We ran r2SCAN ΔSCF on r2SCAN+rVV10 geometries on an O atom (bonded to H and C, and to Hf of the surface; donating an H bond to O) of intact adsorbed acetylacetone (enol) on amorphous HfO₂ bearing 6.7 fluorine atoms per square nanometer (coverage 0.84 per nm²) (remark: its lab check passed, but had no case like this; one small patch, and a learned potential made the glass; the surface is metastable, as it has a lower form) and found that its core-level O 1s binding energy (from the vacuum level of the adsorbate-free surface, calibrated to one measured line) is 539.91 eV, its core-level O 1s binding-energy shift (relative to the substrate's own line) is 4.28 eV, its initial-state part of the O 1s shift (relative to the substrate's own line) is 3.05 eV and its final-state (screening) part of the O 1s shift (relative to the substrate's own line) is 1.23 eV.
When Mo on Ir's site in IrSi in Pnma is calculated with optB86b-vdW on r2SCAN geometries (remark: not checked against measurements), the solution energy (against bulk Mo and bulk Ir) is 1.31 eV.
When an F atom (in C4F5; bonded to C, and to Ru of the surface) of reacted hexafluorobutadiene (split into F (on Ru) and C4F5 (on O and Ru)) on Ru(0001), with a quarter layer of O in hcp hollows (2×2) (coverage 0.99 per nm²) is calculated with RPBE ΔSCF on r2SCAN+rVV10 geometries (remark: not checked against measurements; other products may be lower), the core-level F 1s binding-energy shift (relative to F bonded to C in gaseous C4F6, F-C 1.31 Å, after adding the adsorbate-free surface's work function) is -4.20 eV.
We ran rev-vdW-DF2 on RhCl(PF₃)₂(a) → Rh(PF₃)₂(a) + Cl(a) on the Rh(211) surface with a preadsorbed oxygen density of 7.9 atoms/nm² (1.78 nm² cell) (remark: this method missed its lab check on clean surfaces' barriers; the barrier may be far too high, as the path may not begin at the reactant's lowest pose; the saddle has no imaginary mode on a rigid slab; the layer rearranges into a higher form than its reference, and a lower one may exist) and found that its energy of the transition state relative to the gas-phase reactant is -2.04 eV.
When the reaction HF(g) → HF(surface, split or whole) on AlN(0001) with F at three quarters of a monolayer relative to top Al, after HF adsorption of 2.0 per nm² (1.00 nm² cell) is calculated with RPBE//r2SCAN+rVV10 (remark: not checked against measurements; a rebuilt layer, which a real surface needn't reach; the polar slab has an unscreened field), the mean reaction energy (from zero up to this coverage) is -1.41 eV and the mean reaction energy (from 1.0 per nm² up to this coverage) is -1.72 eV.
When the reaction In(CH3)3(g) → In(CH3)2* + CH3* (dissociative adsorption; In(CH3)2 goes to the N atom and CH3 to the In atom) at two top atoms that face each other across a trough (bare In and bare N) on clean InN (101̄0) facet (1.61 nm² cell) is calculated with r2SCAN+rVV10, the length of the new In-N bond in the product is 2.18 Å and the length of the new C-In bond in the product is 2.20 Å.
We ran PBEsol on HSE06 geometries on N on O's site next to Y on La's site in hexagonal La2O3 in P-3m1 (charge 0, spin 1/2, on the O site with 6 La at a mean 2.73 Å, about Cs symmetry, nucleus: O with 4 La at 2.36 to 2.45 Å, 5.01 Å from the atom with the most spin, mean of 2 alike) and found that its isotropic ¹⁷O hyperfine coupling a is -1.97 MHz, its axial ¹⁷O hyperfine coupling b (A∥ = a + 2b) is -1.89 MHz, its quadrupole coupling eQVzz/h of ¹⁷O is -0.53 MHz and its net spin on the atom (in its Voronoi cell) is 0.012 electrons.
We ran binary-encounter-Bethe (BEB) theory on G0W0 levels//ωB97X-D3(BJ) on gaseous GeCl2(OiPr) (name: dichloro(isopropoxo)germanium) (remark: not checked against measurements) and found that its total electron-impact ionization cross section at 70 eV is 20.2 Å², its total electron-impact ionization cross section at 100 eV is 19.5 Å², its total electron-impact ionization cross section at 200 eV is 15.3 Å², its total electron-impact ionization cross section at 500 eV is 8.88 Å² and its total electron-impact ionization cross section at 1000 eV is 5.35 Å².